Calculations on the band of the B-O stretch of O bonded to B and Si (mixed with the symmetric B-O stretch of OH bonded to B; one mode per cell) at the reacting site before the step B-O-H* + Hf(NMe2)4 → B-O-Hf(NMe2)3* + HNMe2 (earlier: BCl3 binds at O-H and loses Cl as HCl, then H2O replaces the grafted group's Cl with OH, releasing HCl (twice)) on hydroxylated (101) face of α-cristobalite SiO2 with 4.9 OH nm⁻² present as single silanols (1.6 nm² cell) with r2SCAN+rVV10 yield an average bond length for the stretching mode of 1.356 Å, a bond-projected interatomic force constant in Cartesian coordinates of 29.8 eV/Å² and a share of the assigned vibration in the band of 67 %.

Calculations on the band of the C-O stretch of CO bonded to Co and Ir (one mode per cell) at the reacting site after the step CoCp(CO)2 → Co(C5H5)(CO)* + CO* on clean Ir(111) (1.0 nm² cell) with DFT-PBEsol (remark: the product may have lower forms) yield an average bond length for the stretching mode of 1.185 Å.

With r2SCAN+rVV10, we obtain for the band of the Si-H stretch of SiH bonded to three Si (one mode per cell) at the reacting site after the step GeH3CH3(g) → GeH2CH3* + H* (at the two atoms of one dimer (bare Si and bare Si)) on (2×1) reconstruction of clean Si(001) (2.4 nm² cell) (remark: the product may have lower forms) an average bond length for the stretching mode of 1.493 Å and a bond-projected interatomic force constant in Cartesian coordinates of 16.1 eV/Å².

With r2SCAN+rVV10, we obtain for the band of the Ti-Cl stretch of Cl bonded to Mo and Ti (one mode per cell) at the reacting site before the step TiCl2* → TiCl* + Cl* (earlier: TiCl4 dissociates at its bond to Cl, then the fragment gives Cl to the face) on clean Mo(110) (1.1 nm² cell) an average bond length for the stretching mode of 2.318 Å, a bond-projected interatomic force constant in Cartesian coordinates of 7.8 eV/Å² and a share of the assigned vibration in the band of 67 %.

With DFT-PBEsol, we obtain for the band of the Ge-Si stretch of SiH bonded to two Cl and Ge (one mode per cell) at the reacting site after the step SiH2Cl2(g) → SiHCl2* + H* (at the two atoms of one dimer (bare Ge and bare Ge)) on (2×1) reconstruction of clean Ge(001) (2.6 nm² cell) (remark: the product may have lower forms) an average bond length for the stretching mode of 2.367 Å.

Calculations on the band of the S-H stretch of weakly hydrogen-bonded SH2 bonded to Zn (the lower in wavenumber of 2 such; one mode per cell) at the reacting site after the step S-H* + MoO2Cl2 → S-MoO2Cl* + HCl on (110) face of zinc-blende ZnS covered with one H2S per outermost zinc atom, with one in three molecules dissociated into SH and H (1.2 nm² cell) with rev-vdW-DF2 (remark: the product may have lower forms) yield an average bond length for the stretching mode of 1.380 Å.

With rev-vdW-DF2, we obtain for the band of the O-H stretch of hydrogen-bonded OH bonded to two Zn (one mode per cell) at the reacting site before the step O-AlCl2* + H2O → O-AlCl(OH)* + HCl (earlier: AlCl3 monomer binds at O-H and loses Cl as HCl) on amorphous InGaZnO4 with 6.9 OH per nm² (1.2 nm² cell) (remark: one small patch, and a learned potential made the glass) an average bond length for the stretching mode of 0.985 Å.

With rev-vdW-DF2, we obtain for the band of the O-H stretch of hydrogen-bonded OH bonded to Hf and two La (one mode per cell) at the reacting site after the step O-H* + HfCl4 → O-HfCl3* + HCl on hydroxylated hexagonal La2O3(0001), with 10.0 OH per nm² (1.2 nm² cell) (remark: one of several forms of this termination; the product may have lower forms) an average bond length for the stretching mode of 0.986 Å.

With rev-vdW-DF2, we obtain for the band of the symmetric Ru-C stretch of CH3 bonded to three Ru (one mode per cell) at the reacting site after the step GaMe3 → GaMe2* + Me* on bare Ru(0001) (1.0 nm² cell) (remark: the product may have lower forms) an average bond length for the stretching mode of 2.290 Å.

With DFT-PBEsol, we obtain for the band of the symmetric Mo-O stretch of O bonded to Mo and Rh (one mode per cell) at the reacting site after the step MoO2Cl2 → MoO2Cl* + Cl* on bare Rh(111) (1.0 nm² cell) (remark: the product may have lower forms) an average bond length for the stretching mode of 1.765 Å.

With r2SCAN+rVV10, we obtain for the band of the O-H stretch of hydrogen-bonded OH bonded to two Al and Zn (the lower in wavenumber of 2 such; one mode per cell) at the reacting site after the step O-SiMe3* + ZnEt2 → O-ZnEt* + SiMe3Et (earlier: SiMe3(NMe2) binds at O-H and loses NMe2 as HNMe2) on hydroxyl-covered (0001) face of alpha-Al2O3 with 15.3 bridged OH groups/nm² (1.4 nm² cell) (remark: the product may have lower forms) an average bond length for the stretching mode of 0.977 Å, a bond-projected interatomic force constant in Cartesian coordinates of 42.1 eV/Å² and a d(H···O) of 2.02 Å.

With r2SCAN+rVV10, we obtain for the band of the antisymmetric Si-N stretch of NH bonded to two Si (mixed with the bend of NH bonded to two Si; 9 modes per cell) on β-Si3N4(0001) with 6.0 Cl and 6.0 NH per nm² (1.5 nm² cell) an average bond length for the stretching mode of 1.691 Å and a bond-projected interatomic force constant in Cartesian coordinates of 22.8 eV/Å².

Calculations on the band of the O-H stretch of hydrogen-bonded OH bonded to two Hf (the 3rd highest in wavenumber of 3 such; one mode per cell) at the reacting site after the step O-H* + TiCl4 → O-TiCl3* + HCl on HfO2(-111) (monoclinic, hydroxylated, terminal OH 2.3/nm², bridging OH 2.3/nm²) (1.3 nm² cell) with DFT-PBEsol (remark: the product may have lower forms) yield an average bond length for the stretching mode of 1.034 Å.